Computed values

- Mo₅W₂Ta in I4/mmm, No. 139: r2SCAN meta-GGA real permittivity ε′ at 633 nm -0.82, ε″(633 nm) 27
- GaCrTiC in P6̄m2, No. 187: r2SCAN meta-GGA real permittivity ε′ at 633 nm 6.5, ε″(633 nm) 23
- La2MgCu4Al3 in P-4m2: r2SCAN meta-GGA real permittivity ε′ at 633 nm -5.6, ε″(633 nm) 12
- InPdCa₂ in R3m, No. 160: r²SCAN+rVV10 real permittivity ε′ at 633 nm -4.5, ε″(633 nm) 8.2
- Rh₃Dy₂Si₅ in C2/c, No. 15: r2SCAN meta-GGA real permittivity ε′ at 633 nm 4.4, ε″(633 nm) 16
- NiMoHf₂ in Fm3̄m, No. 225: r2SCAN meta-GGA real permittivity ε′ at 633 nm -4.7, ε″(633 nm) 19
- InPdHf in P6̄2c, No. 190: r2SCAN meta-GGA real permittivity ε′ at 633 nm 7.3, ε″(633 nm) 24
- LaCuZn in P-62m: r2SCAN meta-GGA real permittivity ε′ at 633 nm -7.1, ε″(633 nm) 20
- Sc4CuC2Bi in P-6m2: r2SCAN meta-GGA real permittivity ε′ at 633 nm 7.3, ε″(633 nm) 15
- Cu₂Ni₃La in P6/mmm, No. 191: r2SCAN meta-GGA real permittivity ε′ at 633 nm -5.3, ε″(633 nm) 20
- AgZrB in Cmcm, No. 63: r2SCAN meta-GGA real permittivity ε′ at 633 nm 2.9, ε″(633 nm) 17
- SnPd₅Te in P4/mmm, No. 123: r2SCAN meta-GGA real permittivity ε′ at 633 nm -9.8, ε″(633 nm) 17
- Rh₄RuLa₂B₄ in Fmmm, No. 69: r2SCAN meta-GGA real permittivity ε′ at 633 nm 5.5, ε″(633 nm) 27
- SnPdIrZr in F4̄3m, No. 216: r2SCAN meta-GGA real permittivity ε′ at 633 nm 8.5, ε″(633 nm) 19
- La6AsP5 in C2/m: r²SCAN+rVV10 real permittivity ε′ at 633 nm 8.2, ε″(633 nm) 8.3
- ZnPdY₂ in P2₁/m, No. 11: r2SCAN meta-GGA real permittivity ε′ at 633 nm -7.8, ε″(633 nm) 13